Formula	Space group	System	Functional	Result
monoclinic CrBiO₃	-	gap: HSE06, wavelength: 193, thickness: 500	r²SCAN+U with independent particles and HSE06's gap	polarization anisotropy of the absorption onset 0.17 eV; optical absorption coefficient α at 193 nm 105.75 per μm; photovoltaic efficiency limit for an absorber thickness of 500 nm 1.3 %; high-frequency dielectric constant ε_∞ in the independent-particle approximation 6.05; Abbe number V_d 18.8
NbNaO₂	P6₃/mmc	-	r²SCAN with independent particles and HSE06's gap	polarization anisotropy of the absorption onset 0.36 eV; high-frequency dielectric constant ε_∞ in the independent-particle approximation 7.29; photovoltaic efficiency limit for an absorber thickness of 500 nm 13.3 %; optical absorption coefficient α at 589 nm 0.00 per μm
La2W3O12	P-421m	gap: HSE06, wavelength: 589, thickness: 500	r²SCAN with independent particles and HSE06's gap	polarization anisotropy of the absorption onset 0.00 eV; optical absorption coefficient α at 589 nm 0.00 per μm; photovoltaic efficiency limit for an absorber thickness of 500 nm 0.0 %; high-frequency dielectric constant ε_∞ in the independent-particle approximation 3.22; Abbe number V_d 38.3
Fe₃O₄	P4₁	gap: own, wavelength: 700, thickness: 300	r²SCAN+U with independent particles and r²SCAN+U's gap	polarization anisotropy of the absorption onset 0.04 eV; optical absorption coefficient α at 700 nm 2.00 per μm; photovoltaic efficiency limit for an absorber thickness of 300 nm 21.7 %; high-frequency dielectric constant ε_∞ in the independent-particle approximation 6.21